## Ca2VO3 (space group Immm), neutral Ca vacancy, 36-atom cell
HSE results
average outward displacement of the defect's nearest neighbors: 0.162 angstrom
largest displacement magnitude among host-lattice atoms: 0.318 angstrom

## LaPdGa4 (space group Cmcm), (110) surface, 8.3 Å film
PET-OMat-S (machine-learned potential) results
surface energy σ: 0.85 J/m²

## hexagonal delafossite ScCuO₂, tungsten-on-scandium substitution, 12.5% W
DD-PBE0 results
computed widest DOS gap near the Fermi level EF: 1.922 eV
computed E_gap (HOMO-LUMO): 1.922 eV
total spin magnetic moment of the cell: 3 μB
largest local magnetic moment (spin contribution): 2.200 μB
measured: undoped ScCuO2 (phase not stated): optical gap 3.3 eV

## A15 V₃Au (space group Pm-3n), tantalum-on-gold substitution, 1 in 8
M11-L results
electronic DOS in a window of about ±0.4 eV centered on the Fermi energy: 1.266 states/eV per atom

## BeZnS2 (space group I-42d), (110) surface, 3.6 Å film
HSE results
electron affinity χ: 2.40 eV

## MnFeGe (space group Pnma)
GGA-PBEsol results
a-axis lattice constant: 6.376 angstrom
b: 3.182 angstrom
c-axis lattice parameter: 7.495 angstrom
crystal density: 8.013 g/cc
average distance from each atom to its closest neighbor: 2.403 angstrom
separation of the closest pair of atoms: 2.353 angstrom

## Hf3ZrIr4Sb4 (space group P-42m)
PET-OMat-S (machine-learned potential) results
arithmetic mean of the Voigt and Reuss shear moduli: 60.57 GPa
Hill-averaged Young's modulus: 159.4 GPa
elastic stiffness coefficient c11: 231.2 GPa
elastic stiffness coefficient c12: 102.6 GPa
elastic stiffness coefficient c13: 101.9 GPa
elastic stiffness coefficient c33: 224.7 GPa

## SrAu₄ZnIn (space group I-4m2)
GGA-PBEsol results
electronic DOS in a window of about ±0.4 eV centered on the Fermi energy: 0.329 states/eV per atom

## GaB₂As₂Sb (space group Imm2)
r2SCAN-L results
remark: doubtful: it includes the strain energy of another functional's geometry
ΔEf: 0.10 eV atom⁻¹

## TiNbW₄N₆ (space group Pmm2), sulfur-on-nitrogen substitution (site 1 of 4), 1 in 12
HSE03+SOC results
electronic DOS in a window of about ±0.4 eV centered on the Fermi energy: 0.372 states/eV per atom

## In₂Ga₆P₇As (space group R3m), mercury-on-gallium substitution (site 6 of 6), 1 in 18
r²SCAN results
substitution energy E_sub: 2.02 eV

## HfNiGe(110) surface (space group F-43m), 12.3 Å film
GGA-PBEsol results
remark: doubtful: the gap is so narrow that the bands may be crossed or inverted
computed bandgap: 0.04 eV